Simulation summary

ordered Mg0.5Zn0.5O (Pna2_1) / r²SCAN / absolute value of the nuclear quadrupole coupling constant of zinc 2.32 MHz / maximum zinc nuclear quadrupole resonance (NQR) frequency 0.664 MHz
Na2Cd2Se2S (C2/m) / HSE / calculated energy gap 2.20 eV
CsSr2Br5 (Immm) / r2SCAN+rVV10 / elastic stiffness constant C11 32.0 GPa / elastic stiffness constant C12 15.3 GPa / elastic stiffness constant C13 11.8 GPa / elastic stiffness constant C22 49.6 GPa / elastic stiffness constant C23 13.2 GPa / elastic stiffness constant C33 39.9 GPa
Rb6PuI8 (R-3) / r2SCAN+U / Rb-site Vzz -1.10 ×10²¹ V/m² / electric field gradient asymmetry η at the rubidium nucleus 0.96 / absolute value of the nuclear quadrupole coupling constant of rubidium 3.54 MHz / maximum rubidium nuclear quadrupole resonance (NQR) frequency 2.02 MHz
C5H4CuN3O (Pnma) / r²SCAN / Eg (r2SCAN, no SOC) 1.09 eV
BaZn2GaAl (I-4m2) / r²SCAN / optical reflectivity R at 450 nm 58 % / optical reflectivity R at 550 nm 53 % / optical reflectivity R at 633 nm 59 % / optical reflectivity R at 650 nm 59 %
Cs2DyErSe4 (P-3m1) / r2SCAN+rVV10 / atomic volume 31.4 Å³ per atom
TiZn (Pmma) / r²SCAN / G 51.1 GPa / modulus of elasticity in tension 133 GPa / Poisson ratio 0.30 / ρ_calc 6.07 g cm⁻³ / bulk modulus under hydrostatic loading 113 GPa / universal anisotropy 0.68